Within DFT-LDA, the (001) surface of θ-Al2O3 (space group C2/m) (16.3 Å film) is found to have an electron affinity (EA) of 3.91 eV. Experimentally, Al2O3 (phase not stated) has an electron affinity of 1 eV. The (100) surface of baddeleyite-type TiO2 (space group P21/c) (9.4 Å film) was studied in DFT (PBEsol), where its electron affinity (EA) equals 5.26 eV. In the lab, TiO2 (phase not stated) shows an electron affinity of 4.2 eV (approximate, solar cell photoanode). Within PW91, a (110) slab of ordered GaP₀.₅As₀.₅ (space group No. 26) (film thickness 3.4 Å) is found to have an electron affinity (EA) of 3.50 eV. Within r2SCAN meta-GGA, a (010) slab of Ge₂BiSbTe₅ (space group No. 8) (film thickness 12.1 Å) is found to have an electron affinity (EA) of 4.04 eV. Within revPBE, a (010) slab of ordered Ga₀.₇₅Al₀.₂₅P₀.₅As₀.₅ (space group No. 8) (film thickness 7.9 Å) is found to have an electron affinity (EA) of 4.01 eV. A (0001) slab of hexagonal LaCl₃ (film thickness 10.8 Å) was studied in DFT-LDA, where its electron affinity (EA) equals 3.12 eV. Within DFT-LDA, a two-dimensional structure of ordered ZrNCl₀.₅Br₀.₅ (space group No. 160) (2-layer) (remark: doubtful) is found to have an electron affinity (EA) of 4.59 eV. A (112̄0) slab of InGaS₃ (space group No. 161) (film thickness 12.7 Å) was studied in DFT (PBEsol), where its electron affinity (EA) equals 5.20 eV. A sheet of MoS2 was studied in RPBE, where its electron affinity (EA) equals 4.15 eV. Within r2SCAN meta-GGA, a (112̄0) slab of ordered AlP₀.₇₅Sb₀.₂₅ (space group No. 160) (film thickness 4.0 Å) is found to have an electron affinity (EA) of 3.69 eV. A (112̄0) slab of ordered AlP₀.₅As₀.₅ (space group No. 160) (film thickness 17.7 Å) was studied in HSE06@PBE, where its electron affinity (EA) equals 4.23 eV. Within HSE03, a (112̄0) slab of ordered Sn₀.₂₅Si₀.₇₅ (space group No. 156) (d_slab = 8.1 Å, hydrogen termination) is found to have an electron affinity (EA) of 3.07 eV. Within DFT (PBE), a (110) slab of 3C-SiC (d_slab = 7.7 Å, hydrogen termination) is found to have an electron affinity (EA) of 3.03 eV. A two-dimensional structure of BiSbTe₃ (space group No. 8) (1-layer) was studied in r²SCAN+D4, where its electron affinity (EA) equals 4.17 eV. A (112̄0) slab of ordered AlAs₀.₅Sb₀.₅ (space group No. 160) (film thickness 6.2 Å) was studied in HSE06 hybrid DFT, where its electron affinity (EA) equals 4.88 eV. Within r²SCAN+rVV10, a sheet of GeSb2Se2Te2 (space group R3m) (1 layer) (remark: doubtful) is found to have an electron affinity (EA) of 4.68 eV.